Simulation summary

Crystal, Space group, Method, Result
P1 S1 Se2 Tl1, No. 65, HSE06, computed E_gap 1.58 eV
BeW₂O₇ (beryllium tungsten oxide), No. 34, TASK, computed Eg^dir − Eg (TASK) 0.43 eV
B1 F3 O1 Pb1, No. 4, r2SCAN, theoretical density 6.87 g cm⁻³; ΔE vs. competing phases 8 meV per atom; cohesive energy (E_coh) 5.13 eV atom⁻¹
Ge1 Pt1 S1, No. 29, HSE06, computed E_gap 1.38 eV